DFT results

Calculations on C substituting for N (next to 1 Hf, 4 Ti and 1 Zr) in HfZrTi3N5 [I4mm] (10% C) with r2SCAN+SOC yield a near-Fermi-level density of states (DOS, window half-width ≈ 0.4 eV) of 0.386 states/eV per atom.
With DFT-LDA, we obtain for a neutral vacancy on the Pu sublattice in In₃Pu [Pm3̄m] (periodic cell with 32 atoms) a near-Fermi-level density of states (DOS, window half-width ≈ 0.4 eV) of 1.545 states/eV per atom, a spin polarisation near the Fermi level of 1.43 %, a net spin magnetic moment per cell of 4.859 μ_B and a largest atomic spin magnetic moment of 5.201 μ_B.
With BLYP, we obtain for Mn3Cu3Se8 [R-3m] a near-Fermi-level density of states (DOS, window half-width ≈ 0.4 eV) of 0.557 states/eV per atom, a spin polarisation near the Fermi level of 22.34 % and a largest atomic spin magnetic moment of 3.319 μ_B.
With r2SCAN meta-GGA, we obtain for AgIn₅ [P4/mmm] a near-Fermi-level density of states (DOS, window half-width ≈ 0.4 eV) of 0.417 states/eV per atom.
Calculations on As substituting for Pd in PdSe2 [Pa-3] (1 in 8) with DFT (PBEsol) yield a near-Fermi-level density of states (DOS, window half-width ≈ 0.4 eV) of 0.549 states/eV per atom.
Calculations on a Pb-on-In substitution (3-fold site) in Ba₃In₅ [P6₃/mmc] (1 out of 20) with r2SCAN+SOC yield a near-Fermi-level density of states (DOS, window half-width ≈ 0.4 eV) of 0.465 states/eV per atom.
With HSE06 hybrid DFT, we obtain for a Ba-on-Sr substitution in As₂CuPdSr₂ [P6̄m2] (1 out of 8) (remark: doubtful) a near-Fermi-level density of states (DOS, window half-width ≈ 0.4 eV) of 0.208 states/eV per atom.
With DFT-LDA, we obtain for RuPtAl4 [R-3m] a near-Fermi-level density of states (DOS, window half-width ≈ 0.4 eV) of 0.452 states/eV per atom.